First-principles data

* reduced-density amorphous InGaZnO4 (ρ = 5.53 g cm⁻³), O atom (bonded to 2 In, 1 Ga and 1 Zn at 1.89 to 2.26 Å), defect-free, melt-quenched sample 7: LAK on r2SCAN geometries (remark: such values missed their lab check; a learned potential made the glass) quadrupole coupling C_Q of ¹⁷O -2.08 MHz